DFT results

With DFT (PBEsol), we obtain for Al3GaO6 (Cm) (-4.5% biaxial strain in the (010) plane, other dimensions held) a mean distance to the nearest neighbour of 1.753 Å, a shortest distance from Ga to its first shell of neighbours of 1.877 Å and a longest distance from Ga to its first shell of neighbours of 2.004 Å.